Calculated properties

r2SCAN+rVV10 run on S substituting for Al at the coincidence interface of Al3Sc(111) with two sheets of graphene, 0.87 nm² per solute atom, 3:16 coincidence of surface unit cells, 30° in-plane rotation, strain in graphene of 1.8% and 1.8% (remark: not checked against measurements; an idealized interface, with no sites tried inside the graphene) finished: free surface segregation energy, bulk Al₃Sc substitutional site → Al₃Sc fracture surface (negative when surface-bound) = -1.81 eV
r2SCAN run on Al substituting for Sc at the coincidence interface of Al3Sc(111) with Ta-terminated WC-type TaN(0001), one antisite atom per 0.87 nm², matched at 1:4 surface cells, rotated by 0°, TaN strained by -1.6% and -1.6% (remark: not checked against measurements; an idealized interface, with no sites tried inside the TaN; the host has moments that may be an artifact; the conductor would break within itself first) finished: ΔE_seg (free surface) for an antisite atom moving from a bulk Al₃Sc substitutional site onto the Al₃Sc fracture surface, negative if bound = -0.88 eV
r2SCAN run on Al at the Sc site in the (111)-oriented Al₃Sc/TiN coincidence-lattice interface with Ti-terminated TiN, antisite areal density 1/0.87 nm⁻², 1:4 coincidence-site supercell, twisted by 0°, with -3.4% and -3.4% strain on TiN (remark: not checked against measurements; an idealized interface, with no sites tried inside the TiN; the conductor would break within itself first) finished: ΔE_seg (free surface) for an antisite atom moving from a bulk Al₃Sc substitutional site onto the Al₃Sc fracture surface, negative if bound = -0.88 eV
r2SCAN run on P_Al substitutional defect at the Al₃Sc(111)/Ti(0001) coincidence-lattice interface, one solute per 0.87 nm² of interface, lattice-matched at 1:4 surface cells with a 0° twist, mismatch strain of -1.6% and -1.6% taken up by Ti (remark: not checked against measurements; an idealized interface, with no sites tried inside the Ti; a lower structure may exist; a lower, rearranged form isn't counted; the conductor would break within itself first) finished: free surface segregation energy, bulk Al₃Sc substitutional site → Al₃Sc fracture surface (negative when surface-bound) = -1.24 eV